Q: What does DFT-LDA give for trigonal CaSn2S3 (P-3m1) (at 3 GPa)?
A: The computed bandgap is 0.3 eV.

Q: What does HSE06+D3(BJ) give for PF3 (P63) (at 1 GPa)?
A: The computed bandgap is 7.4 eV.